cubic lead hafnium oxide (No. 221)
functional: PBE+rVV10L
lowest optical phonon at the zone centre (negative if imaginary): -103.0 cm⁻¹